When an O atom (bonded to 2 In and 1 Ga; 3.34 Å from the defect) at an O vacancy (charge +2; the missing O was bonded to 2 In and 1 Zn; nearest metals In at 2.4 Å, Zn at 2.5 Å, In at 2.6 Å, In at 3.3 Å and In at 3.6 Å) in amorphous mixed oxide of indium, gallium and zinc in the atomic proportions 10:1:1 is calculated with r2SCAN meta-GGA (remark: not checked against measurements; a learned potential made the glass; the structure isn't a minimum in HSE06; includes a lasting rearrangement of the glass; without the cell's charged background, about 0.2 eV higher per unit of positive charge; with the core hole its sign may differ), the O 1s binding energy shift in the initial-state approximation, relative to the O mean in the pristine film is -0.01 eV and the initial-state O 1s core-level shift (CLS) from the same atom's binding energy in the pristine structure is 0.35 eV.
We ran r2SCAN meta-GGA on an O atom (bonded to 4 Zn; 3.89 Å from the defect) at interstitial H (charge -1; as a hydroxyl; nearest metals Zn at 2.4 Å, Zn at 2.5 Å, Zn at 2.5 Å, Zn at 2.8 Å and Zn at 3.1 Å) in amorphous Ga-Zn oxide (Ga:Zn = 1:5) (remark: not checked against measurements; a learned potential made the glass; it may ionize in a larger cell; metals trap two of the electrons, and in HSE06 such forms are almost never as stable as charge +1; without the cell's charged background, about 0.2 eV higher per unit of positive charge; with the core hole its sign may differ) and found that its O 1s binding energy shift in the initial-state approximation, relative to the O mean in the pristine film is -0.51 eV and its initial-state O 1s core-level shift (CLS) from the same atom's binding energy in the pristine structure is -0.07 eV.
When an O atom (bonded to 2 Ga and 1 Zn; to 3 Ga and 1 Zn without the defect; 3.49 Å from the defect) at an O vacancy holding two H (charge +2; as one H on metal and a hydroxyl; the missing O was bonded to 3 Ga; nearest metals Ga at 1.9 Å, Ga at 2.0 Å, Ga at 2.1 Å, Zn at 3.0 Å and Ga at 3.1 Å) in amorphous gallium-zinc oxide (5:1 Ga:Zn) is calculated with r2SCAN meta-GGA (remark: not checked against measurements; a learned potential made the glass; without the cell's charged background, about 0.2 eV higher per unit of positive charge; with the core hole its sign may differ), the O 1s binding energy shift in the initial-state approximation, relative to the O mean in the pristine film is -0.22 eV and the initial-state O 1s core-level shift (CLS) from the same atom's binding energy in the pristine structure is -0.28 eV.
We ran r2SCAN meta-GGA on an O atom (bonded to 4 Ga; to 3 Ga without the defect; 3.55 Å from the defect) at interstitial H (charge -1; as a hydroxyl; nearest metals Ga at 2.4 Å, Ga at 2.6 Å, Ga at 2.7 Å, Ga at 2.7 Å and Ga at 2.8 Å) in amorphous indium-gallium oxide (1:5 In:Ga) (remark: not checked against measurements; a learned potential made the glass; metals trap two of the electrons, and in HSE06 such forms are almost never as stable as charge +1; without the cell's charged background, about 0.2 eV higher per unit of positive charge; with the core hole its sign may differ) and found that its O 1s binding energy shift in the initial-state approximation, relative to the O mean in the pristine film is 0.77 eV and its initial-state O 1s core-level shift (CLS) from the same atom's binding energy in the pristine structure is 0.77 eV.